compound & space group & system & method & remark & result \\
\hline
MgCl$_{2}$(10$\bar{1}$4) facet & - & ligand transfer Cl* + HCOOH → HCOO* + HCl, which hands HCOO to a top Mg atom (originally bonded to 5 Cl), surface unit cell of 1.56 nm² & transition-state theory on HSE06-D3(BJ)//r²SCAN+rVV10 & r2SCAN+rVV10 missed its lab check on barriers; a lower path may exist; the products lie above the transition state & log10 of the reaction rate per free site (s⁻¹) from the gas at 1 Torr and 150 °C 3.6; log10 of the reaction rate per free site (s⁻¹) from the gas at 1 Torr and 250 °C 3.1; log10 of the reaction rate per free site (s⁻¹) from the gas at 1 Torr and 350 °C 2.8; log10 k$_{ads}$→TS (s⁻¹) at 150 °C, adsorbed state as reactant 3.9; log10 k$_{ads}$→TS (s⁻¹) at 250 °C, adsorbed state as reactant 5.6; log10 k$_{ads}$→TS (s⁻¹) at 350 °C, adsorbed state as reactant 6.7 \\
amorphous Ta$_{2}$O$_{5}$ with 4.7 OH per 100 Å² of surface & - & reaction O-H* + MoO2Cl2 → O-MoOCl2(OH)* at a full inhibitor layer of bis(dimethylamino)dimethylsilane (bound by SiMe2(NMe2)2 + H* → SiC4H12N* + C2H7N; 3.1 per nm²), less one molecule per cell,, 1.27 nm² surface unit cell, gas-phase pressure of 10 Pa & transition-state theory on optB88-vdW//r²SCAN+rVV10 & not checked against measurements; one patch of a glass that a learned potential made; other bonds change too; the product can fall back, so it assumes a further step that takes 1 s; the slab has a lower form; with estimated vibrations & log10 of the net rate per site in s⁻¹ at 250 °C, ignoring competing reactions -6.4; log10 of the net rate per site in s⁻¹ at 400 °C, ignoring competing reactions -8.0; log10 of the net rate per site in s⁻¹ at 550 °C, ignoring competing reactions -9.1 \\
Hf(NMe2)4 adsorbed on fluorinated monoclinic ZrO2(-111), with 18.0 F per nm² & - & molecularly adsorbed at 0.75 per nm² & rev-vdW-DF2//r²SCAN+rVV10 & not checked against measurements; the surface is metastable, as it has a lower form; a bond of the surface opens & E$_{ads}$ (negative for stable adsorption) -2.00 eV \\
hydrogen-passivated Ge(100)-2×1 surface with one hydrogen atom on each dimer atom & - & etch step (*Ge)2(*GeH)GeH + H2O(g) → (*Ge)2GeH(OH) + *GeH2 (H2O breaking the Ge-Ge dimer bond), 1.28 nm² supercell & transition-state theory on RPBE//r²SCAN+rVV10 & r2SCAN+rVV10 missed its lab check on barriers & log10 of the reaction rate per free site in s⁻¹ from the gas phase at 1 Torr and 25 °C -20.1; log10 of the reaction rate per free site in s⁻¹ from the gas phase at 1 Torr and 250 °C -10.1; log10 of the reaction rate per free site in s⁻¹ from the gas phase at 1 Torr and 600 °C -4.6 \\
monoclinic hafnium(IV) oxide & - & interstitial carbon ($\mathrm{C_{i}}$) diffusion, path: the lowest for long-range travel along one line, charge +4 & HSE06 hybrid DFT & a rival form or path lies close; not checked against measurements & lowest eigenvalue of the saddle-point elastic dipole tensor relative to the orientation-averaged ground state (positive for lattice expansion) -16.6 eV; intermediate principal value of the saddle-point elastic dipole tensor relative to the orientation-averaged ground state (positive = expansive) -6.4 eV; largest principal value of the saddle-point elastic dipole tensor relative to the orientationally averaged ground-state dipole tensor (positive for lattice expansion) 13.0 eV \\
a-InGaZnO (In:Ga:Zn = 2:2:1) & - & O atom (bonded to 2 In, 1 Ga and 1 Zn; to 1 In, 1 Ga and 1 Zn without the defect; 2.41 Å from the defect) at interstitial H (charge -1; as a hydroxyl; nearest metals Zn at 2.2 Å, In at 2.5 Å, In at 2.6 Å, Ga at 2.7 Å and Zn at 2.7 Å) & HSE06 on r²SCAN geometries & such values missed their lab check; a learned potential made the glass; metals trap two of the electrons, and in HSE06 such forms are almost never as stable as charge +1; includes a lasting rearrangement of the glass & ¹⁷O quadrupole coupling constant (C_Q) 3.02 MHz \\
lone iridium adatom at a B step on Ir(111) whose edge has magnesium in every second site & - & - & transition-state theory on RPBE with r²SCAN+rVV10's prefactor & the same calculation in r2SCAN+rVV10 missed its lab check on barriers; the adatom is metastable, as it's lower once it enters or rearranges the surface; the added element's arrangement is assumed & k$_{terrace}$ per path for hopping (T = 25 °C) 91000 s⁻¹; k$_{terrace}$ per path for hopping (T = 100 °C) 2.8e+06 s⁻¹; k$_{terrace}$ per path for hopping (T = 250 °C) 1.4e+08 s⁻¹; k$_{terrace}$ per path for hopping (T = 400 °C) 1.2e+09 s⁻¹ \\
ruthenium monoaluminide (RuAl) & Pm$\bar{3}$m, no. 221 & uniaxial tension along [111] superimposed on a constant hydrostatic pressure of 8 GPa, other stress components relaxed, stress and strain relative to the hydrostatic state & r2SCAN meta-GGA & run without spin, though a magnetic state lies lower at the highest stress; past the first instability in r2SCAN & ΔH at tensile strain ε = 15% 205.7 meV atom⁻¹; ΔH at tensile strain ε = 17.5% 257.6 meV atom⁻¹; ΔH at tensile strain ε = 20% 309.2 meV atom⁻¹; ΔH at tensile strain ε = 22.5% 359.9 meV atom⁻¹; ΔH at tensile strain ε = 25% 409.9 meV atom⁻¹; ΔH at tensile strain ε = 27.5% 459.4 meV atom⁻¹ \\
β-trisilicon tetranitride & - & $\mathrm{Ge_{Si}}$–$\mathrm{V_{N}}$ center, N sublattice position coordinated by 3 Si atoms, mean separation 1.74 Å, total spin magnetization 0 μB (charge state +1), 1 μB (charge state 0), metastable state of the 0 defect & r2SCAN meta-GGA & such energies were too low in their lab check & photon energy of vertical emission on electron capture at charge +1, if radiative 1.43 eV; vertical optical ionization energy, electron to the conduction band, initial charge state 0 3.03 eV; vertical transition energy for radiative hole capture, initial charge state 0 1.95 eV; vertical valence-band-to-defect transition energy, initial charge +1 3.56 eV \\
gaseous CH3CHNCH3 & - & 10 Pa partial pressure, N$_{2}$ buffer gas at 100 Pa & unimolecular rate theory on ωB97M-V//PBE0-D3(BJ) & this method missed its lab check on main-group rates; faster routes may be missing & log10 of an upper bound on the total one-step unimolecular decomposition rate in s⁻¹ at 100 °C -24.8; log10 of an upper bound on the total one-step unimolecular decomposition rate in s⁻¹ at 200 °C -15.6; log10 of an upper bound on the total one-step unimolecular decomposition rate in s⁻¹ at 300 °C -9.6; log10 of an upper bound on the total one-step unimolecular decomposition rate in s⁻¹ at 400 °C -5.6; temperature giving an upper bound of 0.01 s⁻¹ on the total first-order rate constant for one-step unimolecular decomposition 530 °C \\
TiO$_{2}$ (rutile, 16 f.u.) with Sc-for-Ti substitution (×3) and interstitial Sc (×1) & - & relaxed to zero stress, lowest-energy configuration sampled, SG P1 & r²SCAN+rVV10 & not checked against measurements; the rutile cell can't hold a distortion that may lower it & ⟨Ti–X⟩ bond length 1.925 angstrom; minimum bond length around Ti 1.763 angstrom; effective coordination number of Ti 5.2; max. Ti displacement from ideal site 0.49 angstrom; ⟨Sc–X⟩ bond length 2.078 angstrom; minimum bond length around Sc 2.002 angstrom \\
boron nitride (BN) & F$\bar{4}$3m, no. 216 & shear displacement of 1/2[1$\bar{1}$0] across the (111) slip plane, shuffle-set slip, ε$_{zz}$ = +3% (z along the slip-plane normal), with the work term for the corresponding constant stress & LDA on r²SCAN geometries & not checked against measurements; the crystal is soft or unstable, so it depends on the cell's height & unstable stacking fault energy γ$_{usf}$ with relaxation only normal to the slip plane 6458 mJ/m² \\
gas-phase dissociative electron attachment e⁻ + YHEt2 → YHEt + C2H5⁻ & - & - & B2GP-PLYP-D3(BJ)//ωB97X-D3(BJ) & not checked against measurements & thermochemical threshold at 0 K 3.12 eV \\
amorphous-phase InGaZnO$_{4}$ & - & Zn atom (neighbours O at 1.88, 1.89 and 1.94 Å; nearest metal Zn at 2.84 Å; 2.19 Å from the defect) at an O vacancy (charge +2; the missing O was bonded to 2 In and 2 Zn; nearest metals Zn at 2.2 Å, In at 2.4 Å, In at 2.4 Å, Ga at 3.0 Å and Zn at 3.5 Å) & r2SCAN meta-GGA & not checked against measurements; a learned potential made the glass; includes a lasting rearrangement of the glass; without the cell's charged background, about 0.2 eV higher per unit of positive charge; with the core hole its sign may differ & initial-state Zn 1s binding energy relative to the average for zinc in the defect-free film 0.91 eV; change in the atom's initial-state Zn 1s binding energy on introducing the defect 1.03 eV \\
a shorted capacitor of tetragonal (P4mm) BaTiO3 (001) between Pt(001) electrodes & - & 9 cation planes thick, ending in BaO, fcc Pt strained to fit the film, abrupt single-domain model & HSE06 band edges on the r²SCAN+rVV10 line-up & this method missed its lab check; the film is so thin that its interfaces distort its middle & electron Schottky barrier height with polarization pointing away from the interface 1.00 eV; Schottky barrier for electrons Φ$_{Bn}$ (P toward the contact) 1.26 eV; Schottky barrier for holes Φ$_{Bp}$ (P away from the contact) 2.35 eV; hole barrier height for polarization directed toward the interface 2.09 eV \\
a-InGaZnO (In:Ga:Zn = 2:1:2) & - & O atom (bonded to 1 Ga and 3 Zn; 2.95 Å from the defect) at an O vacancy holding one H (charge +1; as H on metal; the missing O was bonded to 1 In, 1 Ga and 2 Zn; nearest metals Zn at 2.0 Å, Zn at 2.0 Å, Ga at 2.2 Å, In at 2.9 Å and Zn at 3.1 Å) & r2SCAN meta-GGA & such values missed their lab check; a learned potential made the glass; includes a lasting rearrangement of the glass & ¹⁷O quadrupole coupling constant (C_Q) -2.37 MHz; asymmetry parameter of the nuclear quadrupole interaction 0.69 \\